At the r²SCAN level, CaPbTeO6 (space group P312) shows a CBM effective mass of 0.44 m_e.